Computed values

PW91 run on galena (PbS) [Fm3̄m, No. 225], (110) surface, 12.5 Å thick layer finished: ionization potential (IP) = 4.56 eV [experiment: PbS (Fm-3m): ionisation energy = 5 eV (photoemission threshold)]
HSE06 run on H₂MnO₂, neutral Mn-site vacancy in a sheet, 35 atoms/cell (remark: not the ground state) finished: ionization potential (IP) = 4.27 eV
r2SCAN run on Th₂Ga [I4/mcm, No. 140], neutral Ga-site vacancy, 24 atoms/cell finished: density of states N(E) averaged over approximately E_F ± 0.4 eV = 0.990 states/eV per atom
PET-OMat-S+D3(BJ) (machine-learned potential) run on Mg2Hg2SeS3 [Fmm2] finished: shear modulus (VRH average) = 14.68 GPa, modulus of elasticity (Hill average) = 40.43 GPa, maximum phonon frequency at Γ (simulation cell) = 354.9 cm-1, enthalpy of mixing ΔH_mix from the P4̄m2 end members MgHgS₂ and MgHgSe₂ = 2.683 meV/atom, Hill-averaged Poisson ratio = 0.377, v_L (polycrystal) = 3.775 km s⁻¹